First-principles data

amorphous Ge24Si16Se60 | r²SCAN+D3 (remark: a learned potential made the glass) | ΔEf -0.276 eV per atom
amorphous Si–Se (20 at.% Si and 80 at.% Se) | r²SCAN+D3 (remark: a learned potential made the glass) | ΔEf -0.210 eV per atom
amorphous Ge0.16S0.84 | r²SCAN+D3 (remark: a learned potential made the glass) | ΔEf -0.0974 eV per atom
amorphous As27Ge18Se42.9Te12.1 | r²SCAN+D3 (remark: a learned potential made the glass) | ΔEf -0.0488 eV per atom
amorphous silicon oxynitride (N/(N+O) = 0.37) | r2SCAN (remark: a learned potential made the glass) | ΔEf -2.113 eV per atom
amorphous silicon oxynitride (N/(N+O) = 0.1) | r2SCAN (remark: a learned potential made the glass) | ΔEf -2.677 eV per atom
amorphous Ge0.115As0.24Sb0.15Te0.371Se0.124 | r²SCAN+D3 (remark: a learned potential made the glass) | ΔEf 0.0227 eV per atom
amorphous Si58Al28Sr14 oxynitride with 13% N | r2SCAN (remark: a learned potential made the glass) | ΔEf -2.766 eV per atom
amorphous As44Te36.4Se19.6 | r²SCAN+D3 (remark: a learned potential made the glass) | ΔEf 0.0723 eV per atom
amorphous Ga0.05Ge0.06As0.27Te0.62 | r²SCAN+D3 (remark: a learned potential made the glass) | ΔEf 0.0557 eV per atom
amorphous Mg60Al32Si8 oxide | r2SCAN (remark: a learned potential made the glass) | ΔEf -2.926 eV per atom
amorphous As0.19S0.81 | r²SCAN+D3 (remark: a learned potential made the glass) | ΔEf 0.0195 eV per atom